Computed values

crystal & space group & system & functional & theoretical smallest direct gap [eV] \\
\hline
BeCd6SeTe6 & R3m & - & r²SCAN0 & 2.304 \\
Hf2GeN4 & P-3m1 & - & HISS & 1.669 \\
ordered Ge0.2Si0.8 & I-4m2 & pressure: 1 GPa & GW (G0W0 from r²SCAN) & 1.130 \\
Mg2ScNbO6 & R3 & - & r²SCAN50 & 9.033 \\